Simulation summary

r2SCAN meta-GGA predicts that ThCr2Si2-type Co2SrSi2(100) surface (space group I4/mmm) (3.9 Å film) has an avg. NN distance rNN of 2.423 Å, a film thickness t from the outermost nuclear positions of 2.380 Å and a shortest interatomic contact of 2.266 Å.
PET-OMAD-S (machine-learned potential) predicts that MgPb7S8 (space group C2/m) has a Voigt–Reuss–Hill shear modulus of 26.01 GPa, a Young's modulus (Voigt–Reuss–Hill average) of 66.93 GPa, a highest zone-center phonon frequency of the computed cell of 246.6 cm-1, an isotropic Poisson ratio (VRH) of 0.287, a polycrystalline longitudinal sound velocity of 3.461 km/s and a polycrystalline transverse sound velocity of 1.892 km/s.